Calculated properties

ZnSrSb$_2$ (Pnma) / r²SCAN+rVV10 / absorption of a small sphere in water (400 to 700 nm): 9.2 μm²/μm³ / absorption of a small sphere in water (700 to 1350 nm): 3.9 μm²/μm³